Simulation summary

Task: estimate the PET-OMAD-S (machine-learned potential) result for the rhombohedral ordered Hg0.8Zn0.2Se(11-20) surface [R3m] (6.5 Å thick layer).
Answer: γ_surf 0.2 J m-2

Task: estimate the DFT-PBEsol result for the rhombohedral ScAgS2(11-20) surface [R3m] (3.7 Å thick layer).
Answer: γ_surf 0.5 J m-2

Q: What does optB88-vdW give for the (010) surface of SrHfRu4Si4 [C2/m] (8.3 Å film) (remark: doubtful: it includes the strain energy of another functional's geometry)?
A: The γ_surf is 2.1 J m-2.

Task: estimate the DFT-r2SCAN result for the anatase-type tin dioxide(110) surface (7.1 Å thick layer) (remark: doubtful: it includes the strain energy of another functional's geometry).
Answer: γ_surf 1.6 J m-2

Task: estimate the r2SCAN+D3(BJ)-ATM result for the trigonal GaAlInP3(11-20) surface [P3m1] (9.9 Å thick layer).
Answer: γ_surf 0.9 J m-2

Task: estimate the optB88-vdW result for the C54 titanium digermanide(010) surface (6.4 Å thick layer) (remark: doubtful: it includes the strain energy of another functional's geometry).
Answer: γ_surf 1.2 J m-2

Task: estimate the rVV10 result for the (110) surface of Ta [Im-3m] (18.5 Å film) (remark: doubtful: it includes the strain energy of another functional's geometry).
Answer: γ_surf 2.6 J m-2
Measurements on Ta (Im-3m) find a mean surface energy of 2.5 J/m² (solid at melting point).

Task: estimate the DFT-PBEsol result for the (100) surface of PdNiGe [Pmn21] (3.9 Å film).
Answer: γ_surf 1.6 J m-2

Task: estimate the MACE-MPA-0 (machine-learned potential) result for the (10-10) surface of Li2HCl [R-3m] (4.8 Å film).
Answer: γ_surf 0.3 J m-2

Q: What does DFT-r2SCAN give for the (110) surface of zinc-blende GaP [F-43m] (11.7 Å film) (remark: doubtful: it includes the strain energy of another functional's geometry)?
A: The γ_surf is 0.9 J m-2.
Experiment gives it a surface energy of 1.9 J/m² (zinc-blende, (110) face).

Task: estimate the DFT-PBE result for the orthorhombic TaWMo(100) surface [Fmm2] (7.9 Å thick layer) (remark: doubtful: it includes the strain energy of another functional's geometry).
Answer: γ_surf 3.5 J m-2

Q: What does DFT-r2SCAN give for the (11-20) surface of NiAs-type VP [P63/mmc] (12.4 Å film)?
A: The γ_surf is 2.0 J m-2.